| Compound | Space group | System | Method | Remark | Result | lab value |
|---|---|---|---|---|---|---|
| monoclinic Cd3Sc3As3Se2S | Cm | - | SevenNet-l3i5 (machine-learned potential) | - | transverse speed of sound in a polycrystal 1.506 km/s; elastic Debye temperature 165.5 K | - |
| monoclinic LaYTa2O8 | P2 | +2.4% (001) biaxial strain, out-of-plane dimension fixed | DFT (r2SCAN) | - | lowest optical phonon at the zone centre (negative if imaginary) 63.66 cm⁻¹; mean electronic relative permittivity 4.273; long-wavelength refractive index (mean over directions) 2.067 | - |
| In2Al3P4As | Imm2 | - | DFT (r2SCAN) | - | lattice constant a 4.018 Å; lattice constant b 20.06 Å; lattice constant c 5.681 Å; density 3.695 g/cm³; mean distance to the nearest neighbour 2.414 Å; mean distance from Al to its 4 nearest neighbours 2.396 Å | - |
| cubic C | Fd-3m | +1.12% shear, axes [001] and [110] | DFT (PBEsol) | without LO-TO splitting | highest zone-center phonon 1321 cm-1 | unstrained C (diamond, Fd-3m): highest zone-centre phonon = 1332 cm⁻¹ (single crystal, Raman) |
| orthorhombic RuPt3 | Pmmm | - | BEEF-vdW | - | volume 15.4 Å³/atom | - |
| hexagonal V4GaC2As | P-6m2 | - | SOGGA | - | volume 11.5 Å³/atom | - |
| hexagonal AuSn | P-6m2 | - | DFT (PBEsol) | - | bulk modulus 74 GPa | - |
| BTe | P-3m1 | - | r2SCAN+D3(BJ) | doubtful: two programs disagree under rev-vdW-DF2 | lattice thermal conductivity along the c axis at 300 K 2.185 W/(m K); mean lattice thermal conductivity at 300 K with a single isotope of each element 67.44 W/(m K) | - |
| tetragonal ScTaTi2P2 | I4mm | - | PET-MAD-S 1.6 (machine-learned potential) | - | volume 15.5 Å³/atom | - |
| cubic MgNi3Sc4 | Im-3m | - | TPSS | - | volume 16.8 Å³/atom | - |
| monoclinic Nb2H | C2/m | - | DFT (PBEsol) | - | lowest optical phonon at the zone centre (negative if imaginary) -328.5 cm⁻¹ | - |
| tetragonal InSn | P4/mmm | at p = 4 GPa | optB88-vdW | without LO-TO splitting | highest zone-center phonon 103 cm-1 | - |